Calculated properties

Sn3V2O8, two-dimensional structure, biaxially strained in plane by +1.2%
functional: revPBE
hole effective mass (harmonic mean over directions): 1.586 m0
strain energy per atom: 0.484 meV per atom
avg. in-plane σ2D (tension > 0): 0.255 N/m

KSrHfBiO6 (F-43m), +0.75% equibiaxial strain in (111)
functional: PBE
remark: doubtful
hole effective mass (harmonic mean over directions): 1.407 m0

Sn2SSe3 (P-3m1)
functional: PBE+D3
hole effective mass (harmonic mean over directions): 0.613 m0

CuAu-ordered Ga2PAs (P-4m2)
functional: LDA
hole effective mass (harmonic mean over directions): 0.148 m0

Sr2HfSnO6 (P4/mmm)
functional: PBE
remark: doubtful
hole effective mass (harmonic mean over directions): 1.284 m0

ZrO2 (P4_2/nmc), at 5 gigapascals
functional: PBE+SOC
remark: doubtful
hole effective mass (harmonic mean over directions): 1.161 m0

Sr2OCl2 (Cmmm)
functional: WC
remark: doubtful
hole effective mass (harmonic mean over directions): 1.880 m0

TiSiO4 (P2), +2% equibiaxial strain in (010)
functional: LDA
remark: doubtful
hole effective mass (harmonic mean over directions): 1.954 m0

ScH2F (P4/mmm)
functional: PW91
hole effective mass (harmonic mean over directions): 0.657 m0
Voigt–Reuss–Hill shear modulus: 27.60 GPa
Hill Young's modulus EH: 71.35 GPa
second-order elastic constant C11: 121.7 GPa
second-order elastic constant C12: 3.98 GPa

TiRuTe (F-43m), on the lattice of TiFeTe
functional: PBEsol
remark: doubtful
hole effective mass (harmonic mean over directions): 0.626 m0

Si3GeN4SeO (P1), +1.5% equibiaxial strain in (100)
functional: PBEsol
remark: doubtful: the cell isn't fully relaxed
hole effective mass (harmonic mean over directions): 3.307 m0
strain energy per atom: 5.743 meV per atom
average of the two in-plane principal stresses (tension taken as positive): 4.613 GPa

TiO2 (P3_121), under uniaxial strain of +1% in the [11-20] direction, other dimensions fixed
functional: mBJ
remark: doubtful
hole effective mass (harmonic mean over directions): 2.323 m0
observed: unstrained TiO2 (anatase, I41/amd): hole mass = 0.8 m_e

YIn2AlO6 (R3), +1.6% uniaxial strain along [0001]
functional: SCAN
hole effective mass (harmonic mean over directions): 2.328 m0
strain energy per atom: 1.575 meV per atom
uniaxial stress σ (positive in tension): 2.994 GPa

InAgTi2O6 (I-42m)
functional: r²SCAN
hole effective mass (harmonic mean over directions): 2.148 m0

Hf2N2S (P6_3/mmc), -4.5% equibiaxial strain in (0001)
functional: PBE
hole effective mass (harmonic mean over directions): 0.429 m0

InAl6Sb7 (R3m)
functional: PBE
hole effective mass (harmonic mean over directions): 0.176 m0